## bond-scission step CH3C(O)2CHC(CH3)O(a) → acac(a) + O(a) on the Ru(0001) slab, acac: acetylacetonate
rev-vdW-DF2 results
C-O bond length in the transition state (breaking bond): 1.71 Å
ν‡ (magnitude of the imaginary frequency, fixed slab): 313 1/cm
net Bader charge of the adsorbate at the transition state: -1.38 e
change in forward activation energy on including zero-point energy: -0.03 eV

## m-HfO2 (010) slab in vacuum (P21/c, 6 cation layers), both surfaces substituted, each with 1 × (3 O → 2 N) per 26 Å²
r2SCAN+rVV10 results
remark: not checked against measurements; the k-mesh can miss a band edge
ionisation energy (mean of both faces): 7.40 eV
χ (mean of both faces): 4.55 eV
calculated energy band gap (counting any surface states): 2.85 eV

## clean TiN(100) surface, C atom (in C9H24HfN3; bonded to 2 H, N and C; one of 3 alike) of the adsorbed product of the step Hf(NEtMe)4 → Hf(NEtMe)3* + NEtMe*, coverage = 0.86/nm2
r2SCAN ΔSCF on r2SCAN+rVV10 geometries results
remark: its lab check passed, but had no case like this; the product may have lower forms; the hole is probably overscreened in this small cell
C 1s XPS peak position on a Fermi-referenced binding-energy scale calibrated with one measured line: 286.74 eV

## gas-phase dissociation MoCl(PMe3)⁺ → MoCl + PMe3⁺
ωB97M-V//ωB97X-D3(BJ) results
remark: not checked against measurements
ΔE_diss(0 K): 2.97 eV

## elementary step HCO* + * → CO* + H* on θ-CuAl2(001) with Al termination
harmonic transition-state theory on rev-vdW-DF2 results
remark: this method missed its lab check on barriers
log10 of the rate constant of the forward reaction in s⁻¹ at 200 °C: -1.5
log10 of the rate constant of the forward reaction in s⁻¹ at 300 °C: 1.3
log10 of the rate constant of the forward reaction in s⁻¹ at 400 °C: 3.3
lg(k_rev/s⁻¹) at 300 °C, site-normalised, unit coverages: 11.1

## gas-phase dissociative ionization e⁻ + Htriaz → triaz + H⁺ + 2 e⁻, parent molecule: 1,3-diisopropyltriazene, triaz: the neutral radical of the 1,3-diisopropyltriazenido ligand
ωB97M-V//ωB97X-D3(BJ) results
thermochemical reaction threshold ΔE(0 K): 17.37 eV

## restructured amorphous Al2O3 surface bearing OH groups following uptake of 5.4 HCl per nm², surface unit cell of 1.11 nm²
r2SCAN+rVV10 results
remark: a rebuilt layer, which a real surface needn't reach; from a provisional projection; one patch of a glass that a learned potential made
mean ICOHP in the unmodified structure for the back bonds to O that remain intact when surface Al binds 3 added Cl and is lifted: -5.55 eV
mean post-modification ICOHP of the unbroken back bonds to oxygen for a lifted surface aluminum atom bonded to 3 of the added chlorine atoms: -5.33 eV

## amorphous InGaZnO4 of low density (4.75 g/cm³), Zn atom (bonded to 4 O at 1.91 to 2.07 Å), defect-free, quenched sample 4
HSE06 on r2SCAN geometries results
remark: such values missed their lab check; a learned potential made the glass
electric quadrupole interaction constant C_Q(⁶⁷Zn): 21.7 MHz